Computed values

PtZn3 [Cm], (111) surface / r2SCAN meta-GGA / E_surf 1.28 J/m²
RhIrSb [Pnma], (201) surface / r2SCAN meta-GGA / E_surf 1.27 J/m²
Ba24RhN7F24 [Cm], (110) surface / r2SCAN meta-GGA / E_surf 0.33 J/m²
rhombohedral Pd1 Sn1 Te1(11-20) [R3] / r2SCAN meta-GGA / E_surf 0.74 J/m²
antiperovskite Ca3PN(210) [Pnma] / r2SCAN meta-GGA / E_surf 1.13 J/m²
orthorhombic O6 Rh3 Y1(101) [P2_12_12_1] / r2SCAN meta-GGA (remark: may be polar) / E_surf 1.92 J/m²
Ti4Tc4Si7 [I4/mmm], (100) surface / r2SCAN meta-GGA / E_surf 1.93 J/m²
cubic Mg1 N1 Ni3(111) [Pm-3m], non-spin-polarized / r2SCAN meta-GGA / E_surf 1.60 J/m²
tetragonal As2 Mn1 Rb1 Zn1(001) [I-4m2] / r2SCAN meta-GGA / E_surf 0.32 J/m²
monoclinic Be1 Ga4 Mg4(001) [C2/m] / r2SCAN meta-GGA / E_surf 0.99 J/m²
trigonal Hf2 K1 N9 Sc6(0001) [P-3m1] / r2SCAN meta-GGA (remark: may be polar) / E_surf 2.24 J/m²
monoclinic Hf2 N3 Y2(31-1) [C2/m] / r2SCAN meta-GGA / E_surf 1.32 J/m²
trigonal Ge1 O1 Si3(2-1-11) [P3] / r2SCAN meta-GGA (remark: may be polar) / E_surf 1.34 J/m²
hexagonal Ba1 Cs2(10-16) [P6_3/mmc] / r²SCAN+rVV10 / E_surf 0.18 J/m²
monoclinic Be2 In1 N5 Si2(123) [C2] / r2SCAN meta-GGA (remark: may be polar) / E_surf 2.29 J/m²
monoclinic O5 Rb1 Ti2 Tl1(111) [Cm] / r2SCAN meta-GGA / E_surf 0.49 J/m²
hexagonal In1 N3 Y4(21-30) [P6_3/mmc] / r2SCAN meta-GGA / E_surf 1.46 J/m²
orthorhombic Al1 Cd1 Li1 P2(110) [I2_12_12_1] / r2SCAN meta-GGA / E_surf 0.72 J/m²
TlCu14In7Ga6O28 [P-3], (10-10) surface / r2SCAN meta-GGA / E_surf 0.81 J/m²
monoclinic Bi1 Nb2 O8 Sb1(010) [P2_1] / r2SCAN meta-GGA / E_surf 0.62 J/m²
triclinic Dy15 O25 Tl1(-131) [P1] / r2SCAN meta-GGA / E_surf 1.03 J/m²
orthorhombic Ga1 Ge3 Ti2(112) [Pmma] / r2SCAN meta-GGA / E_surf 1.39 J/m²
orthorhombic I1 O7 Ta3(010) [Cmcm] / r2SCAN meta-GGA / E_surf 0.03 J/m²
monoclinic Cu2 S1 Se2 Si1(111) [Cc] / r2SCAN meta-GGA (remark: may be polar) / E_surf 0.41 J/m²